[HSE06] Hf3ZrBi2As2(11-20) in P3m1, trigonal, 9.8 Å slab: theoretical bandgap = 0.0 eV
[r2SCAN] CoAl5 in I4/mcm, neutral Al-on-Co antisite, 24-atom cell: DOS near EF (about ±0.4 eV) = 0.330 states/eV per atom
[EAM (force field)] TaTiCo4Al10 in C2/m: K0 = 111 GPa
[PBEsol] Sn3Te2S2 in C2/m, monoclinic: DOS near EF (about ±0.2 eV) = 0.397 states/eV per atom, arithmetic mean of the Voigt and Reuss shear moduli = 16.41 GPa, Young's modulus (Voigt–Reuss–Hill average) = 42.33 GPa, isotropic Poisson ratio (VRH) = 0.289, polycrystalline P-wave velocity = 3.131 km/s, isotropic aggregate VS = 1.705 km/s
[PET-OMat-S (machine-learned potential)] Y2Pd2Cu3(110) in C2/m, monoclinic, 7.7 Å slab: E_surf = 1.3 J/m²
[HSE06] Zr8Pt2InGa5 in I4/mmm: theoretical bandgap = 0.0 eV
[AM05] L12 FePd3(311), 5.8 Å slab: theoretical bandgap = 0.0 eV [experiment: bulk FePd3 (Pm-3m): band gap 0 eV (a metal, no gap)]
[r2SCAN] PdSe in P42/mmc, tetragonal, As dopant on a Se site (AsSe), 6.25% As doping: DOS near EF (about ±0.4 eV) = 0.422 states/eV per atom
[PBEsol] Ca2CoPt3Si4 in P-4m2, tetragonal, neutral Co-on-Si antisite defect (CoSi) (site 2 of 3), 30 atoms per supercell: DOS near EF (about ±0.4 eV) = 0.570 states/eV per atom, spin polarization near EF = -4.28 %, maximum spin magnetic moment on a single atom = 1.323 μB
[WC] Hf3RhCo2Al3, film with its surfaces parallel to the (10-10) planes, ca. 12 Å thick, in the ordered crystal's own setting, outermost Hf sites occupied by Nb: work function Φ = 4.3 eV
[vdW-DF3-opt1] HfZrCN in P4mm, tetragonal: DOS near EF (about ±0.4 eV) = 0.243 states/eV per atom
[LDA+U] BaSrCrNbO6 in F-43m, cubic (remark: not the ground state): maximum spin magnetic moment on a single atom = 2.740 μB
[PBEsol] InGaNAs(010) in Cm, monoclinic, 5.5 Å slab: theoretical bandgap = 0.4 eV
[r2SCAN] Nb5B2P in Fmmm, As substituting for P, 1 in 4: substitutional energy = 0.8 eV
[MACE-MPA-0 (machine-learned potential)] MgTiCu4 in P4/mmm, neutral Ti vacancy, 24-atom cell, from the pure elements: defect formation enthalpy ΔHf = 1.9 eV
[PBEsol] Y4Al2O(100) in I4/mmm, tetragonal, 6.8 Å slab: E_surf = 1.2 J/m²
[r2SCAN] ordered Hf0.5Ti2.5N2 in P-1, triclinic, neutral Ti vacancy (VTi) (site 2 of 3), 30 atoms per supercell: mean outward relaxation of the nearest neighbours around the defect = 0.079 Å, maximum host-atom displacement = 0.144 Å
[r2SCAN+SOC] Ti4AgZn(110) in P4/mmm, tetragonal, 6.2 Å slab (remark: doubtful: it includes the strain energy of another functional's geometry): E_surf = 2.1 J/m²
[N12] ScPd7P2 in I4/mmm, tetragonal, neutral P-on-Pd antisite defect (PPd) (11-fold site), pure-element reservoirs, 30-atom supercell (remark: doubtful: it includes the strain energy of another functional's geometry): defect formation enthalpy ΔHf = 1.5 eV
[r2SCAN] Ni2PtAgCu4 in Pmm2, orthorhombic: mass density = 11.27 g/cm3, mean nearest-neighbour distance = 2.511 Å, lattice constant a = 2.648 Å, b = 7.101 Å, c = 5.284 Å, average bond length from Ni to its 12 closest atoms = 2.596 Å
[r2SCAN] YCuO3 in Pnma, orthorhombic, Ca dopant on an Y site (CaY), site fraction 1/8: theoretical E_LUMO − E_HOMO = 0.000 eV
[r2SCAN] Sc3S4 in Cmmm, Lu substituting for Sc (site 2 of 2), 1 in 12: lattice constant a = 7.441 Å, b = 10.30 Å, c = 3.697 Å, average of the 6 shortest interatomic distances from the doping site = 2.644 Å, relative change in volume per atom = 1.157 %
[r2SCAN+rVV10+SOC] Y2CoIn8 in Cmmm, orthorhombic: DOS near EF (about ±0.4 eV) = 0.379 states/eV per atom
[PET-OMat-S (machine-learned potential)] EuHg in Pm-3m, (110) surface, 5.4 Å film: E_surf = 0.5 J/m²